Simulation summary

Compound	Space group	Theory	Result
CsIr(PO4)2	C2/m	DFT (r2SCAN)	formation energy -1.90 eV per atom
In3Te	I4/mmm	r2SCAN+rVV10	electrons per atom (filled shells, In 5s) 1.5; band centre from the Fermi level (filled shells, In 5s) -4.29 eV; electrons per atom (filled shells, In 5p) 1.5; electrons per atom (filled shells, Te 5s) 1.8; band centre from the Fermi level (filled shells, Te 5s) -11.15 eV; electrons per atom (filled shells, Te 5p) 4.2
Y4ScSe5	I4/m	DFT (r2SCAN)	interband ε2 (0.5 eV) 12; interband ε2 (0.75 eV) 4.7; interband ε2 (1 eV) 3.2; interband ε2 (1.25 eV) 2.6; interband ε2 (1.5 eV) 2.4; interband ε2 (2 eV) 2.1
CuTlF₃	I4/mcm	DFT (r2SCAN)	volume 14.4 Å³ per atom
Ga₃Mo₄Ti₂C₃	C2/c	DFT (r2SCAN)	plasma frequency 3.04 eV; rms Fermi velocity 3.22 ×10⁵ m/s; resistivity times mean free path 18.7 ×10⁻¹⁶ Ω m²; lowest plasma frequency 2.04 eV; highest plasma frequency 3.51 eV; resistivity times mean free path along best axis 14.7 ×10⁻¹⁶ Ω m²
Zn₃AgPd₂	P4/mmm	DFT (r2SCAN)	bulk modulus 135 GPa
MgZrIrPd	F-43m	DFT (r2SCAN)	formation energy -0.78 eV per atom
AuAsF₆	Ia3̄	DFT (r2SCAN)	r2SCAN gap without the coupling 1.08 eV